| Compound | Theory | Density ρ [g cm⁻³] | Formation energy with respect to competing phases [meV per atom] | Energy of cohesion [eV atom⁻¹] |
|---|---|---|---|---|
| α-CsPbI3 | r2SCAN+rVV10 | 4.86 | 59 | 2.79 |